DFT results

When Ba3ZnNb2O9 [P-3m1] is calculated with r2SCAN meta-GGA, the minimum niobium–oxygen bond distance d_min is 1.92 Å, the minimum zinc–oxygen bond distance d_min is 2.13 Å and the minimum barium–oxygen bond distance d_min is 2.88 Å.

We ran r2SCAN meta-GGA on NaW₂O₅(AsO₄) [P2₁2₁2₁, no. 19] and found that its minimum arsenic–oxygen bond distance d_min is 1.66 Å, its minimum tungsten–oxygen bond distance d_min is 1.71 Å and its minimum sodium–oxygen bond distance d_min is 2.38 Å.

We ran r2SCAN meta-GGA on K₃LiOs₂O₉ [P6₃/mmc, no. 194] and found that its minimum osmium–oxygen bond distance d_min is 1.78 Å, its minimum lithium–oxygen bond distance d_min is 2.14 Å and its minimum potassium–oxygen bond distance d_min is 2.81 Å.

We ran r2SCAN+U on RbMnP₃O₉ [Pnma, no. 62] and found that its minimum phosphorus–oxygen bond distance d_min is 1.47 Å, its minimum manganese–oxygen bond distance d_min is 2.12 Å and its minimum rubidium–oxygen bond distance d_min is 2.94 Å.

When CaYMgZn [F4̄3m, no. 216] is calculated with r2SCAN meta-GGA, the minimum calcium–magnesium bond distance d_min is 3.23 Å, the minimum yttrium–magnesium bond distance d_min is 3.23 Å and the minimum yttrium–zinc bond distance d_min is 3.23 Å.

We ran r2SCAN meta-GGA on Ca₅TiSn₄(BO₃)₁₀ [P1̄, no. 2] and found that its minimum boron–oxygen bond distance d_min is 1.37 Å, its minimum titanium–oxygen bond distance d_min is 1.96 Å, its minimum tin–oxygen bond distance d_min is 2.05 Å and its minimum calcium–oxygen bond distance d_min is 2.35 Å.

When C19H12INO [P21] is calculated with r2SCAN+rVV10, the minimum carbon–hydrogen bond distance d_min is 1.08 Å, the minimum oxygen–nitrogen bond distance d_min is 1.29 Å, the minimum carbon–nitrogen bond distance d_min is 1.35 Å, the C–C nearest-neighbor distance is 1.36 Å and the minimum carbon–iodine bond distance d_min is 2.10 Å.

When CuZn₃Se₄ [P4̄3m, no. 215] is calculated with r2SCAN meta-GGA, the minimum copper–selenium bond distance d_min is 2.39 Å and the minimum zinc–selenium bond distance d_min is 2.44 Å.

We ran r2SCAN meta-GGA on MgZn₆Al₂ [Immm, no. 71] and found that its Zn–Zn nearest-neighbor distance is 2.51 Å, its minimum zinc–aluminum bond distance d_min is 2.63 Å and its minimum magnesium–zinc bond distance d_min is 2.82 Å.

When GaTeI [P21/c] is calculated with r2SCAN+rVV10, the minimum gallium–iodine bond distance d_min is 2.55 Å and the minimum gallium–tellurium bond distance d_min is 2.63 Å.

We ran r2SCAN meta-GGA on NiRh2Pt9 [P4/mmm] and found that its minimum nickel–platinum bond distance d_min is 2.72 Å, its Pt–Pt nearest-neighbor distance is 2.72 Å and its minimum rhodium–platinum bond distance d_min is 2.75 Å.

We ran r2SCAN meta-GGA on SrSmCuS₃ [Pnma, no. 62] and found that its minimum copper–sulfur bond distance d_min is 2.32 Å, its minimum samarium–sulfur bond distance d_min is 2.76 Å and its minimum strontium–sulfur bond distance d_min is 3.02 Å.

When Ti2NbIr [Ama2] is calculated with r2SCAN meta-GGA, the minimum titanium–niobium bond distance d_min is 2.51 Å, the Ti–Ti nearest-neighbor distance is 2.55 Å and the minimum niobium–iridium bond distance d_min is 2.79 Å.

When K2Ge3Cl8 [C2/m] is calculated with r2SCAN+rVV10, the minimum germanium–chlorine bond distance d_min is 2.53 Å and the minimum potassium–chlorine bond distance d_min is 3.07 Å.

When AgAl₂ [P3m1, no. 156] is calculated with r2SCAN meta-GGA, the minimum silver–aluminum bond distance d_min is 2.76 Å and the Al–Al nearest-neighbor distance is 2.81 Å.

We ran r2SCAN meta-GGA on CoGe13Si17P [P1] and found that its minimum cobalt–phosphorus bond distance d_min is 2.22 Å, its minimum cobalt–silicon bond distance d_min is 2.25 Å, its minimum silicon–phosphorus bond distance d_min is 2.30 Å, its minimum cobalt–germanium bond distance d_min is 2.31 Å, its Si–Si nearest-neighbor distance is 2.34 Å and its minimum germanium–phosphorus bond distance d_min is 2.37 Å.

When Li₃VSe₂S₂ [Cmm2, no. 35] is calculated with r2SCAN+rVV10, the minimum vanadium–sulfur bond distance d_min is 2.15 Å, the minimum vanadium–selenium bond distance d_min is 2.28 Å and the minimum lithium–sulfur bond distance d_min is 2.42 Å.

We ran r2SCAN meta-GGA on La₃Th₂UN₆ [C2/m, no. 12] and found that its minimum uranium–nitrogen bond distance d_min is 2.32 Å, its minimum thorium–nitrogen bond distance d_min is 2.52 Å and its minimum lanthanum–nitrogen bond distance d_min is 2.67 Å.

When Zr₅Si₂Sb [I4/mcm, no. 140] is calculated with r2SCAN meta-GGA, the Si–Si nearest-neighbor distance is 2.56 Å, the minimum zirconium–silicon bond distance d_min is 2.74 Å and the minimum zirconium–antimony bond distance d_min is 2.99 Å.

We ran r2SCAN meta-GGA on Y2NbPt3Si4 [P-4m2] and found that its minimum platinum–silicon bond distance d_min is 2.41 Å, its minimum niobium–silicon bond distance d_min is 2.56 Å and its minimum yttrium–silicon bond distance d_min is 3.17 Å.

When NaAmMo₂O₈ [I4̄, no. 82] is calculated with r2SCAN meta-GGA, the minimum molybdenum–oxygen bond distance d_min is 1.78 Å, the minimum americium–oxygen bond distance d_min is 2.43 Å and the minimum sodium–oxygen bond distance d_min is 2.48 Å.

When Y2WC2 [P42/mnm] is calculated with r2SCAN meta-GGA, the minimum tungsten–carbon bond distance d_min is 2.09 Å and the minimum yttrium–carbon bond distance d_min is 2.43 Å.

When LiAgPuF₆ [P3̄1c, no. 163] is calculated with r2SCAN+U, the minimum lithium–fluorine bond distance d_min is 2.04 Å, the minimum plutonium–fluorine bond distance d_min is 2.17 Å and the minimum silver–fluorine bond distance d_min is 2.45 Å.

When Ba₂SrIrO₆ [Fm3̄m, no. 225] is calculated with r2SCAN meta-GGA, the minimum iridium–oxygen bond distance d_min is 1.92 Å, the minimum strontium–oxygen bond distance d_min is 2.36 Å and the minimum barium–oxygen bond distance d_min is 3.04 Å.

When La₅NiSn₂ [Pbam, no. 55] is calculated with r2SCAN meta-GGA, the minimum lanthanum–nickel bond distance d_min is 2.87 Å and the minimum lanthanum–tin bond distance d_min is 3.29 Å.

When Sc₂Te₃ [R3̄, no. 148] is calculated with r2SCAN+rVV10, the minimum scandium–tellurium bond distance d_min is 2.90 Å.

We ran r2SCAN+rVV10 on BaAu₂SnBi [P2₁/m, no. 11] and found that its minimum gold–tin bond distance d_min is 2.67 Å, its minimum gold–bismuth bond distance d_min is 2.98 Å and its minimum barium–gold bond distance d_min is 3.49 Å.

We ran r2SCAN meta-GGA on V5Ru6Sb [C2/m] and found that its V–V nearest-neighbor distance is 2.54 Å, its minimum vanadium–ruthenium bond distance d_min is 2.57 Å and its minimum ruthenium–antimony bond distance d_min is 2.60 Å.

We ran r2SCAN meta-GGA on Sr₈MgCu₂ [C2/m, no. 12] and found that its minimum strontium–copper bond distance d_min is 3.28 Å and its minimum strontium–magnesium bond distance d_min is 3.62 Å.

We ran r2SCAN+rVV10 on InSn₃I₈ [R3̄m, no. 166] and found that its minimum indium–iodine bond distance d_min is 3.14 Å and its minimum tin–iodine bond distance d_min is 3.17 Å.

We ran r2SCAN+U on Ba₂Tb₂Mn₄O₁₁ [Ibam, no. 72] and found that its minimum manganese–oxygen bond distance d_min is 1.89 Å, its minimum terbium–oxygen bond distance d_min is 2.32 Å and its minimum barium–oxygen bond distance d_min is 2.77 Å.

We ran r2SCAN+U on Mn₂ZrSnO₆ [R3, no. 146] and found that its minimum tin–oxygen bond distance d_min is 2.04 Å, its minimum zirconium–oxygen bond distance d_min is 2.06 Å and its minimum manganese–oxygen bond distance d_min is 2.11 Å.